Compound & Space group & Case & Method & Remark & Result \\
\hline
rhombohedral Al₇P₄As₃ & R3m, rhombohedral & - & vdW-DF-C09 & - & hole mass (harmonic mean over directions) 0.376 m_e \\
tetragonal Ag₃CuS₂ & I4₁/a, tetragonal & - & DFT (PBEsol) & doubtful & hole mass (harmonic mean over directions) 0.578 m_e \\
monoclinic Ga₅P₃As₂ & C2, monoclinic & -3% biaxial strain in the (010) plane & DFT (PBEsol) & - & hole mass (harmonic mean over directions) 0.171 m_e; energy relative to the unstrained cell 16.93 meV/atom; mean in-plane stress, positive in tension -4.343 GPa \\
monoclinic MgZnO₂ & Cm, monoclinic & -1.6% biaxial strain in the (001) plane & r2SCAN meta-GGA & doubtful & hole mass (harmonic mean over directions) 1.113 m_e \\
orthorhombic Tl₂PdF₃Cl & Amm2, orthorhombic & - & DFT (PBEsol) & - & hole mass (harmonic mean over directions) 0.850 m_e; shear modulus (Hill average) 8.70 GPa; Young's modulus (Hill average) 23.24 GPa; Poisson's ratio (Hill average) 0.336; longitudinal speed of sound in a polycrystal 2.290 km/s \\
rhombohedral MgCdHg₂S₄ & R3m, rhombohedral & - & HLE17 & - & hole mass (harmonic mean over directions) 0.412 m_e \\
Rb4O8ICl3 & Imm2 & +2% uniaxial strain along [010] & r2SCAN meta-GGA & - & hole mass (harmonic mean over directions) 1.789 m_e; energy relative to the unstrained cell 0.507 meV/atom; uniaxial stress, positive in tension 0.530 GPa \\
rhombohedral CdHg₂Zn₂Te₅ & R3m, rhombohedral & - & r2SCAN+D3(BJ) & - & hole mass (harmonic mean over directions) 0.119 m_e \\
tetragonal LaScAl₂O₆ & P4/mmm, tetragonal & +0.75% shear strain between [100] and [001] & AM05 & - & hole mass (harmonic mean over directions) 0.764 m_e; energy relative to the unstrained cell 0.235 meV/atom; shear stress 0.991 GPa \\
monoclinic SnF₄ (tin tetrafluoride) & C2/c, monoclinic & - & DFT-LDA & - & hole mass (harmonic mean over directions) 1.334 m_e \\
CaBeNH & P3m1 & - & r2SCAN meta-GGA & - & hole mass (harmonic mean over directions) 0.470 m_e; shear modulus (Hill average) 47.75 GPa; Young's modulus (Hill average) 121.4 GPa; elastic constant C11 170.9 GPa; elastic constant C12 109.0 GPa \\
SnS₂ (tin(IV) sulfide) & - & ultrathin sheet, -2.4% biaxial strain in its plane & r2SCAN meta-GGA & - & hole mass (harmonic mean over directions) 0.444 m_e; energy relative to the unstrained cell 15.09 meV/atom; mean in-plane stress, positive in tension -2.677 N/m \\
monoclinic C₂N₄O₄S₃ & C2/c, monoclinic & at 1.5 GPa & optB88-vdW & - & hole mass (harmonic mean over directions) 3.171 m_e \\
rhombohedral ZnSnO₃ (zinc tin trioxide) & R32, rhombohedral & - & DFT-LDA & - & hole mass (harmonic mean over directions) 1.626 m_e; shear modulus (Hill average) 62.95 GPa; Young's modulus (Hill average) 169.8 GPa; elastic constant C11 298.8 GPa; elastic constant C12 169.8 GPa \\
monoclinic Bi₂Si₂O₇ & C2/m, monoclinic & +1% biaxial strain in the (001) plane, other dimensions held & DFT-LDA & - & hole mass (harmonic mean over directions) 0.869 m_e \\
trigonal BAl₂P₂As & P3m1, trigonal & - & r2SCAN meta-GGA & - & hole mass (harmonic mean over directions) 0.325 m_e \\
tetragonal Na₂SiMoN₄ & I4̄, tetragonal & on the lattice of Na2GeMoN4 & r2SCAN-L & doubtful & hole mass (harmonic mean over directions) 1.903 m_e \\
monoclinic BeCuGaS₃ & Cc, monoclinic & - & DFT (PBEsol) & doubtful & hole mass (harmonic mean over directions) 0.645 m_e \\
Cd4SeSTe2 & Aem2 & - & WC & - & hole mass (harmonic mean over directions) 0.189 m_e \\
monoclinic CCl₃F₃Pb & C2/m, monoclinic & - & r2SCAN+D3(BJ) & - & hole mass (harmonic mean over directions) 3.264 m_e \\
monoclinic Sb₃AsS₆ & P2₁/m, monoclinic & - & rev-vdW-DF2 & doubtful: the gap is so narrow that the bands may be inverted & hole mass (harmonic mean over directions) 0.569 m_e \\
trigonal Sc₂GaF₉ & P3̄m1, trigonal & -3.6% uniaxial strain along [0001], other dimensions held & HSE06 hybrid DFT & doubtful & hole mass (harmonic mean over directions) 2.953 m_e \\
PtSe5SF2 & P1 & on the lattice of NiSe5SF2 & rev-vdW-DF2 & - & hole mass (harmonic mean over directions) 0.605 m_e \\
trigonal SrHfSb₂O₈ & P3̄, trigonal & on the lattice of SrHfP2O8 & DFT-LDA & doubtful & hole mass (harmonic mean over directions) 1.960 m_e \\